BaSr2Zn, slab cut parallel to the (110) plane, slab thickness of about 8 Å, indexed in the ordered cell, Ba atoms nearest the surface replaced with K
functional: DFT (r2SCAN)
density of states within about 0.2 eV of the Fermi level: 1.078 states/eV per atom